Computed values

AlNi2Mg in P4/mmm, +2.25% uniaxial strain along [110]
functional: HSE
near-Fermi-level density of states (DOS, window half-width ≈ 0.2 eV): 0.265 states/eV per atom
⟨vF⟩: 10.08 10⁵ m/s
E(ε) − E(0): 3.068 meV per atom
uniaxial normal stress (compression negative): 2.963 GPa

SnAgSb in F-43m
functional: r²SCAN
lattice parameter along the a axis: 6.809 Å
volumetric mass density: 7.329 g cm⁻³
nearest-neighbor distance averaged over all atoms: 2.948 Å
shortest Sb–X distance (X in the first shell): 2.948 Å
first-shell Sb bond distance (max.): 2.948 Å

KB2NbO6 in R-3
functional: TASK
remark: doubtful
CBM effective mass: 1.40 m0

Zn5S3SeTe in Imm2
functional: LDA
ΔEf: -0.71 eV atom⁻¹

ZnIrLaY in F-43m
functional: MACE-MPA-0 (machine-learned potential)
ΔEf: -0.53 eV atom⁻¹

Ca2HfZrO6 in C2/m
functional: vdW-DF3-opt1
cell volume per atom: 12.4 Å3/atom

Pt5Co in P4/mmm
functional: LDA
near-Fermi-level density of states (DOS, window half-width ≈ 0.2 eV): 1.451 states/eV per atom
spin polarization near the Fermi level: -7.39 %
largest single-site spin moment (m_max): 1.871 μB

InGa2BSb3P in Cm
functional: PET-OMAD-S (machine-learned potential)
remark: without LO-TO splitting
maximum zone-center phonon frequency (no LO-TO splitting): 572 cm⁻¹

In2Na2SiGe3O12 in P1
functional: r²SCAN
directional harmonic mean hole mass ⟨1/mh*⟩⁻¹: 2.855 m0

Cd5ZnS4Se2 in Cm
functional: AM05
cell volume per atom: 25.4 Å3/atom

LaSbO3 in R3m
functional: GGA-PBEsol
directional harmonic mean hole mass ⟨1/mh*⟩⁻¹: 1.300 m0
GH: 14.03 GPa
Hill-averaged Young's modulus: 38.54 GPa
elastic constant C11: 120.9 GPa
elastic constant C12: 88.61 GPa

Al4RuTi in Cmmm
functional: HISS+SOC
near-Fermi-level density of states (DOS, window half-width ≈ 0.2 eV): 0.201 states/eV per atom

NaCu2PSe3S in Cm
functional: r²SCAN
ΔEf: -0.47 eV atom⁻¹

AlCsSeS in Ama2, +0.5% uniaxial strain along [001]
functional: GGA-PBEsol
remark: without LO-TO splitting
maximum zone-center phonon frequency (no LO-TO splitting): 493 cm⁻¹

Rh8CuAu in P4/m
functional: LAK
near-Fermi-level density of states (DOS, window half-width ≈ 0.4 eV): 1.284 states/eV per atom

BiAgCu in P6_3mc
functional: PET-OMAD-S (machine-learned potential)
remark: doubtful: it relaxed to a cell whose proportions differ from the given one's by over 8%
ΔEf: 0.23 eV atom⁻¹

AuLuO2 in R-3m
functional: PBEsol+U
calculated bandgap: 2.30 eV

Al2BiLaO6 in Imm2
functional: optB88-vdW
ΔEf: -3.04 eV atom⁻¹

ZrSc2Ba3O9 in P-3m1, +4.5% biaxial strain in the (11-20) plane
functional: r²SCAN
remark: without LO-TO splitting
maximum zone-center phonon frequency (no LO-TO splitting): 664 cm⁻¹

PtSiP2 in P-4m2
functional: r2SCAN-L
cell volume per atom: 18.4 Å3/atom

HgZnSeTe in Cc
functional: HSE
cell volume per atom: 28.8 Å3/atom

Au4Si in I-42m, -4.5% uniaxial strain along [110], other dimensions held
functional: r²SCAN
near-Fermi-level density of states (DOS, window half-width ≈ 0.2 eV): 0.109 states/eV per atom
E(ε) − E(0): 16.07 meV per atom
uniaxial normal stress (compression negative): -7.059 GPa

Cr4TaTi in F-43m
functional: r²SCAN
near-Fermi-level density of states (DOS, window half-width ≈ 0.2 eV): 0.559 states/eV per atom

SnPb2Mg2S5 in R3m
functional: GGA-PBEsol
GH: 33.88 GPa
Hill-averaged Young's modulus: 86.88 GPa
elastic constant C11: 103.5 GPa
elastic constant C12: 42.14 GPa
elastic constant C13: 49.94 GPa

ScCa2O3 in Immm
functional: LDA
ΔEf: -3.48 eV atom⁻¹

MgThN2 in Pmmn
functional: PET-OMat-S+D3(BJ) (machine-learned potential)
cell volume per atom: 15.4 Å3/atom

AlN in R3m, +0.8% uniaxial strain along [0001]
functional: rSCAN
E(ε) − E(0): 0.894 meV per atom
uniaxial normal stress (compression negative): 3.370 GPa

SrLiAs in P6_3/mmc
functional: mBJ
CBM effective mass: 0.47 m0

Zn3Cd3S2Te4 in P3m1, +3.38% shear strain between [1-100] and [0001]
functional: Stillinger-Weber (force field)
lowest zone-center optical phonon frequency (negative if imaginary): 30.26 cm⁻¹

GaIn2K3O6 in C2/m
functional: SevenNet-l3i5 (machine-learned potential)
ΔEf: -1.60 eV atom⁻¹

Na2AlF5 in P4/mmm
functional: GGA-PBEsol
calculated bandgap: 5.93 eV

BaO2 in Cmcm
functional: HSE06+BSE
binding energy Eb of the lowest-energy direct exciton: 1.927 eV